La4Sb3 (I-43d, no. 220) | r2SCAN+rVV10 | Im ε_inter at ħω = 3 eV: 10 | Im ε_inter at ħω = 5 eV: 9.1